orthorhombic BaSrSnTiO₆ (space group #47), uniaxial strain ε = +1% along [001] / GGA-PBEsol / maximum first-shell Sr–neighbour separation r_max 2.874 Å / average strain perpendicular to the loading direction -0.242 %
orthorhombic Sr₂ZrTiO₆ (space group #25), under 4 GPa pressure / r²SCAN / maximum first-shell Sr–neighbour separation r_max 3.096 Å / volumetric strain -2.477 %
orthorhombic SrSnO3 (space group Pnma), +2% uniaxial strain along [010] / GGA-PBE / maximum first-shell Sr–neighbour separation r_max 2.890 Å / average strain perpendicular to the loading direction -0.559 %
orthorhombic BST50 (space group #38) / GGA-PBE / maximum first-shell Sr–neighbour separation r_max 3.037 Å
BaSrZr2O6 (space group Amm2), +0.75% uniaxial strain along [010] / GGA-PBEsol / maximum first-shell Sr–neighbour separation r_max 3.178 Å / average strain perpendicular to the loading direction -0.205 %
orthorhombic Sr₂HfTiO₆ (space group #38) / r²SCAN / maximum first-shell Sr–neighbour separation r_max 3.042 Å
orthorhombic Sr₂Zr₂OSe₅ (space group #38), under 3 GPa pressure / GGA-PBE / maximum first-shell Sr–neighbour separation r_max 3.547 Å / volumetric strain -8.455 %
monoclinic Sr₃Ge₂As₄ (space group #14), biaxially strained by +2% in the (001) plane / GGA-PBEsol / maximum first-shell Sr–neighbour separation r_max 3.730 Å / perpendicular strain ε_⊥ along the (001) normal -1.746 %
orthorhombic SrAl₂HfO₆ (space group #44) / GGA-PBE / maximum first-shell Sr–neighbour separation r_max 2.518 Å
orthorhombic SrHfCu₈Ge₂ (space group #65) / GGA-PBEsol / maximum first-shell Sr–neighbour separation r_max 2.872 Å
Sr3Ca3Au2Hg2 (space group Amm2), -1% biaxial strain in the (001) plane / GGA-PBEsol / maximum first-shell Sr–neighbour separation r_max 3.854 Å / perpendicular strain ε_⊥ along the (001) normal 1.024 %
orthorhombic strontium titanate (space group #38) / GGA-PBE / maximum first-shell Sr–neighbour separation r_max 2.928 Å
orthorhombic SrNiOTe (space group #63), under 2 GPa pressure / GGA-PBEsol / maximum first-shell Sr–neighbour separation r_max 2.539 Å / volumetric strain -3.975 %
brownmillerite Sr₂In₂O₅ (space group #46), uniaxial strain ε = +1.6% along [100] / r²SCAN / maximum first-shell Sr–neighbour separation r_max 2.821 Å / average strain perpendicular to the loading direction -0.524 %
orthorhombic Sr₁₀Ge₃Si₃ (space group #22), biaxially strained by +3% in the (100) plane / GGA-PBEsol / maximum first-shell Sr–neighbour separation r_max 3.516 Å / perpendicular strain ε_⊥ along the (100) normal -1.266 %
SrCaSi (space group Pnma), +2% biaxial strain in the (001) plane / r²SCAN / maximum first-shell Sr–neighbour separation r_max 3.863 Å / perpendicular strain ε_⊥ along the (001) normal -1.610 %
orthorhombic SrPbHfTiO₆ (space group #25) / GGA-PBEsol / maximum first-shell Sr–neighbour separation r_max 3.102 Å
SrBi (space group Cmcm), at 3 GPa / GGA-PBEsol / maximum first-shell Sr–neighbour separation r_max 3.903 Å / volumetric strain -7.690 %